Calculated properties

When IrF₆* → IrF₅* + F* on Ir(111) precovered with 5.8 F/nm² (1.03 nm² cell) is calculated with rev-vdW-DF2, the Ir-F bond length in the transition state (breaking bond) is 2.61 Å, the modulus of the imaginary harmonic frequency of the transition structure on a rigid slab is 103 cm⁻¹, the net QTAIM charge on the adsorbate in the transition state is -1.19 e and the ΔZPE‡ (forward) is -0.02 eV.